Computed values

The reaction O-H* + GaMe3 → O-GaMe2* + CH4 (first ligand exchange) on amorphous InGaZnO4 with a surface OH density of 6.9 nm⁻² (A_cell = 1.16 nm²) was studied in r²SCAN+rVV10 (remark: one patch of a glass that a learned potential made), where its equilibrium length of the product's newly created Ga-O bond equals 1.94 Å.

Within r²SCAN+rVV10, the reaction O-GaMe2* + N2O → O-GaMe(OMe)* + N2 (oxidant's insertion; following O-H* + GaMe3 → O-GaMe2* + CH4; the grafted Ga is bonded to one O and one OH of the surface) on α-cristobalite SiO2(101) with a single-silanol surface concentration of 4.9 × 10¹⁴ cm⁻² (A_cell = 1.63 nm²) is found to have an equilibrium length of the product's newly created Ga-O bond of 1.82 Å and an equilibrium length of the product's newly created C-O bond of 1.42 Å.